Calculated properties

When MoAl (P4/nmm) is calculated with r²SCAN, the bulk modulus K is 179 GPa.

When Be3ZnSe3Te (Pm, no. 6) is calculated with GGA-PBEsol, the bulk modulus K is 69 GPa.

We ran PET-OMat-S (machine-learned potential) on Be2Mg2SeTe3 (R3m) and found that its bulk modulus K is 44 GPa.

We ran MACE-MPA-0 (machine-learned potential) on MgCd3SeTe2S (Pm, no. 6) and found that its bulk modulus K is 39 GPa.

We ran GGA-PBEsol on Rb2As2Cl3F5 (P1, no. 1) and found that its bulk modulus K is 9 GPa.

When Sc3NiCu2 (P4/mmm, no. 123) is calculated with PET-OMat-S (machine-learned potential), the bulk modulus K is 93 GPa.

When Ba2N2H (C2/c, no. 15) is calculated with HSE, the bulk modulus K is 32 GPa.

We ran PET-MAD-S 1.6 (machine-learned potential) on Mg2Ag6B (Fm-3m, no. 225) and found that its bulk modulus K is 85 GPa.

When Zn2AlBiO6 (R3, no. 146) is calculated with GGA-PBEsol, the bulk modulus K is 179 GPa.

When Sr2Pb (Fm-3m) is calculated with PET-OMat-S (machine-learned potential), the bulk modulus K is 21 GPa.

When MgHfZrPd (P4mm, no. 99) is calculated with PET-OMat-S (machine-learned potential), the bulk modulus K is 77 GPa.

When stannite Cu2HgGeTe4 is calculated with SevenNet-0 (machine-learned potential), the bulk modulus K is 51 GPa.

We ran GGA-PBEsol on Ta2Nb2Au (C2/m, no. 12) and found that its bulk modulus K is 199 GPa.

We ran EAM (force field) on NiAu2Ag (Cm, no. 8) and found that its bulk modulus K is 150 GPa.

We ran GGA-PBEsol on CaPtBN (P4/nmm, no. 129) and found that its bulk modulus K is 152 GPa.

We ran GGA-PBEsol on La2AuCu (P4/mmm, no. 123) and found that its bulk modulus K is 64 GPa.